First-principles data

We ran rMS-RPBEl on Ta5VN10 (space group Amm2) (remark: doubtful: it includes the strain energy of another functional's geometry) and found that its mixing enthalpy with respect to Cmcm Ta3N5 and Cmcm V3N5 is 34.63 meV per atom.